First-principles data

[HSE] low-density a-InGaZnO4 (4.75 g/cm³) with interstitial O, where the defect of charge 0 is a peroxide species, each O coordinated to Ga and Zn, the first at 1.91 and 2.03 Å, the second at 1.89 and 2.20 Å, respectively (remark: a learned potential made the glass; not checked against measurements, and a related check on crystals missed; the RPA puts such levels lower in energy; one site in one model): E_c − ε(-2/0) = 0.99 eV
[r²SCAN] corundum (Al2O3), H_i–Mg_Al pair, charge 0, C1 symmetry, local vibrational mode: the highest of 3, mainly a stretch of O-H: fractional contribution of the defect's hydrogen atom to the kinetic energy of the mode = 0.94, fraction of the mode's kinetic energy on one O atom 1.00 Å from the defect H atom = 0.06, angle between the c axis and the displacement of the defect H atom = 39 °
[LAK on r2SCAN geometries] amorphous In-Ga-Zn-O (In:Ga:Zn = 1:3:6), Zn atom (bonded to 5 O; 2.64 Å from the defect) at interstitial H (charge -1; as a hydroxyl; nearest metals Ga at 2.3 Å, Zn at 2.4 Å, Zn at 2.5 Å, Zn at 2.6 Å and Zn at 2.6 Å) (remark: such values missed their lab check; a learned potential made the glass; metals trap two of the electrons, and in HSE06 such forms are almost never as stable as charge +1; includes a lasting rearrangement of the glass; the sign means little, as η is near 1): ⁶⁷Zn quadrupolar coupling constant C_Q = -16.1 MHz
[transition-state theory on HSE06-D3(BJ)//r2SCAN+rVV10] α-cristobalite SiO2(101) with 4.9 single silanols per nm², reaction O-AlEt2* + NH2 → O-AlEt(CH2CH2)* + NH3 (hydrogen abstraction by a radical; following O-H* + AlEt3 → O-AlEt2* + C2H6; the grafted Al is bonded to one O and one OH of the surface), 1.63 nm² cell (remark: not checked against measurements; depends by tenths of an eV on whether the radical is hydrogen-bonded; depends on whether the radical takes a hydrogen bond): lg(r/s⁻¹) per vacant site for reaction from the gas phase at 100 °C and 1 Torr = 5.1, lg(r/s⁻¹) per vacant site for reaction from the gas phase at 200 °C and 1 Torr = 4.5, lg(r/s⁻¹) per vacant site for reaction from the gas phase at 300 °C and 1 Torr = 4.0, lg(r/s⁻¹) per vacant site for reaction from the gas phase at 400 °C and 1 Torr = 3.8, log10 k for the surface reaction of the adsorbed reactant (k in s⁻¹, 100 °C) = 7.5, log10 k for the surface reaction of the adsorbed reactant (k in s⁻¹, 200 °C) = 8.3
[r2SCAN+rVV10] bare Ru(0001), full inhibitor layer of ethanethiol (bound by EtSH → C2H5S* + ½ H2), 1.57 nm² cell, 6.3 molecules per nm² (remark: this method missed its lab check on layers' densities and losses): average reaction energy per molecule = -2.17 eV, energy change on re-adsorption of the most loosely bound inhibitor molecule = -1.29 eV
[rev-vdW-DF2 with HSE06 band edges] fluorite CaF2, H_i, using elemental reference phases for the atomic chemical potentials (remark: not checked against measurements): formation energy with the Fermi level at midgap = 1.15 eV, favoured charge state with the Fermi energy at the middle of the band gap = 1 e
[r2SCAN+rVV10//rev-vdW-DF2] Mo(PhEt)2 adsorbed on Mo(110) precovered with 0.6 PhEt per nm², 1.75 nm² cell, PhEt: ethylbenzene (remark: the same calculation in rev-vdW-DF2 missed its lab check on clean surfaces): E_ads (negative if bound) = -2.17 eV, change in adsorption energy relative to the clean surface (positive = weaker binding) = 0.35 eV
[optB88-vdW//rev-vdW-DF2] reaction cyclo[C(CHCH)CCCHCH]* → cyclo[C(CH)CCCHCH]* + CH* on Si-terminated NiSi2(111) (remark: the same calculation in rev-vdW-DF2 missed its lab check; the surface itself rearranges): E_a from the adsorbed reactant = 1.81 eV